First-principles data

layered hexagonal AlN alloyed with Lu (8.33% of the cation sublattice), flat layers imposed, in-plane lattice fixed to that of wurtzite (0001) at -1% biaxial strain, one Al$_{44}$Lu$_{4}$N$_{48}$ special quasirandom structure by r2SCAN+rVV10 (remark: not checked against measurements) => energy relative to the wurtzite film 481.6 meV per formula unit
layered hexagonal Al$_{0.75}$Sc$_{0.25}$N alloyed with La (16.7% of the cation sublattice), flat layers imposed, in-plane lattice fixed to that of wurtzite (0001) at +3% biaxial strain, one Al$_{28}$Sc$_{12}$La$_{8}$N$_{48}$ special quasirandom structure by r2SCAN+rVV10 (remark: not checked against measurements) => energy relative to the wurtzite film 183.5 meV per formula unit
layered hexagonal ZnO alloyed with Mg (16.7% of the cation sublattice), flat layers imposed, in-plane lattice fixed to that of wurtzite (0001) at 0% biaxial strain, one Zn$_{40}$Mg$_{8}$O$_{48}$ special quasirandom structure by r2SCAN+rVV10 (remark: not checked against measurements) => energy relative to the wurtzite film 225.6 meV per formula unit
layered hexagonal (held flat) AlN, clamped to the wurtzite phase's (0001) plane at -2% biaxial strain by GGA-PBEsol (remark: not checked against measurements) => energy relative to the wurtzite film 567.5 meV per formula unit
layered hexagonal (held flat) AlN with Sc on 25% of the cation sites, clamped to the wurtzite phase's (0001) plane at +2% biaxial strain, one quasi-random Al36Sc12N48 cell by GGA-PBEsol (remark: not checked against measurements) => energy relative to the wurtzite film 118.8 meV per formula unit
layered h-GaN (constrained to planar sheets), pinned to the wurtzite polymorph's (0001) surface mesh, biaxial in-plane strain of -1% by RPA@r2SCAN on r2SCAN+rVV10 geometries (remark: not checked against measurements) => energy relative to the wurtzite film 656.4 meV per formula unit
layered hexagonal (held flat) AlN with Mg on 16.7% of the cation sites and Ta on 8.33% of the cation sites, clamped to the wurtzite phase's (0001) plane at +3% biaxial strain, one quasi-random Al36Mg8Ta4N48 cell by GGA-PBEsol (remark: not checked against measurements) => energy relative to the wurtzite film 94.9 meV per formula unit
layered hexagonal Al$_{0.75}$Sc$_{0.25}$N alloyed with B (8.33% of the cation sublattice), flat layers imposed, in-plane lattice fixed to that of wurtzite (0001) at +1% biaxial strain, one Al$_{32}$Sc$_{12}$B$_{4}$N$_{48}$ special quasirandom structure by r²SCAN (remark: not checked against measurements) => energy relative to the wurtzite film 182.2 meV per formula unit
layered hexagonal GaN alloyed with La (8.33% of the cation sublattice), flat layers imposed, in-plane lattice fixed to that of wurtzite (0001) at +2% biaxial strain, one Ga$_{44}$La$_{4}$N$_{48}$ special quasirandom structure by r²SCAN (remark: not checked against measurements) => energy relative to the wurtzite film 427.8 meV per formula unit
layered hexagonal AlN alloyed with B (16.7% of the cation sublattice), flat layers imposed, in-plane lattice fixed to that of wurtzite (0001) at +2% biaxial strain, one Al$_{40}$B$_{8}$N$_{48}$ special quasirandom structure by r²SCAN (remark: not checked against measurements) => energy relative to the wurtzite film 283.3 meV per formula unit
layered hexagonal GaN alloyed with Sc (25% of the cation sublattice), flat layers imposed, in-plane lattice fixed to that of wurtzite (0001) at +1% biaxial strain, one Ga$_{36}$Sc$_{12}$N$_{48}$ special quasirandom structure by r²SCAN (remark: not checked against measurements) => energy relative to the wurtzite film 334.9 meV per formula unit
layered hexagonal (held flat) Al0.67Sc0.33N with B on 16.7% of the cation sites, clamped to the wurtzite phase's (0001) plane at 0% biaxial strain, one quasi-random Al24Sc16B8N48 cell by LDA (remark: not checked against measurements) => energy relative to the wurtzite film 181.2 meV per formula unit